| crystal | space group | measured | method | remark | result |
|---|---|---|---|---|---|
| intermetallic Ba4Pt | P2/m | - | r²SCAN | the magnetic order is undecided | largest atomic magnetic moment 0.02 μ_B; magnetisation μ0M 0.02 T; abs((N_↑ − N_↓)/(N_↑ + N_↓)) at EF 10 % |
| intermetallic NbMnCo4 | F-43m | - | r²SCAN | - | largest atomic magnetic moment 3.64 μ_B; magnetisation μ0M 1.46 T; abs((N_↑ − N_↓)/(N_↑ + N_↓)) at EF 35 %; FM stabilisation energy against the most favourable competing order 76 meV per magnetic atom |
| SmCo9Si2 (samarium cobalt silicide) | I41/amd | saturation moment per atom 0.717 μB | r²SCAN | 4f moments left out | largest atomic magnetic moment 1.60 μ_B; magnetisation μ0M 1.01 T; abs((N_↑ − N_↓)/(N_↑ + N_↓)) at EF 29 %; FM stabilisation energy against the most favourable competing order 63 meV per magnetic atom |
| Cr2SnTeO8 | Cmmm | - | r2SCAN+U | - | largest atomic magnetic moment 2.42 μ_B; magnetisation μ0M 0.00 T; FM stabilisation energy against the most favourable competing order -7 meV per magnetic atom |
| intermetallic YCo3Ni2 | P6/mmm | - | r²SCAN | - | largest atomic magnetic moment 1.87 μ_B; magnetisation μ0M 0.83 T; abs((N_↑ − N_↓)/(N_↑ + N_↓)) at EF 65 %; FM stabilisation energy against the most favourable competing order 44 meV per magnetic atom |
| PuGe3 | Pm-3m | - | r²SCAN | - | largest atomic magnetic moment 4.86 μ_B; magnetisation μ0M 0.00 T; abs((N_↑ − N_↓)/(N_↑ + N_↓)) at EF 0.00 %; FM stabilisation energy against the most favourable competing order -123 meV per magnetic atom |
| Ruddlesden-Popper Sr2NdMn2O7 | - | - | r²SCAN | 4f moments left out; the magnetic order is undecided | largest atomic magnetic moment 2.93 μ_B; magnetisation μ0M 0.55 T; abs((N_↑ − N_↓)/(N_↑ + N_↓)) at EF 100 %; FM stabilisation energy against the most favourable competing order 4 meV per magnetic atom |
| AgHf7O16 | P1 | - | r²SCAN | the magnetic order is undecided | largest atomic magnetic moment 0.41 μ_B; magnetisation μ0M 0.04 T; FM stabilisation energy against the most favourable competing order -1 meV per magnetic atom |